| Formula | Case | Theory | Remark | Reacting H–N bond distance at the saddle point [angstrom] | Reacting Hf–O bond distance at the saddle point [angstrom] | Reacting O–H bond distance at the saddle point [angstrom] | Reacting Hf–N bond distance at the saddle point [angstrom] |
|---|---|---|---|---|---|---|---|
| a-SiO2 (4.1 OH/nm²) | reaction O-H* + HfCp(NMe2)3 → O-Hf(C5H5)(NMe2)2* + HNMe2 (HfCp(NMe2)3 = (cyclopentadienyl)tris(dimethylamido)hafnium) at a full inhibitor layer of butyltrihydroxysilane (bound by Si(nBu)(OH)3 + H* → SiC4H11O2* + H2O; 2.8 per nm²), less one molecule per cell,, simulation cell cross-section 1.45 nm² | r2SCAN+rVV10 | one patch of a glass that a learned potential made; the slab has a lower form | 1.04 | 2.89 | 1.79 | 2.31 |
| a-HfO2 (6.7 OH/nm²) | reaction O-H* + Hf(NMe2)4 → O-Hf(NMe2)3* + HNMe2 (Hf(NMe2)4 = tetrakis(dimethylamido)hafnium) at a full inhibitor layer of 1,3-dimethylimidazol-2-ylidene (bound by IMe + H* → C5H9N2*; 0.8 per nm²), simulation cell cross-section 1.19 nm² | r2SCAN+rVV10 | one patch of a glass that a learned potential made | 1.39 | 2.70 | 1.16 | 2.18 |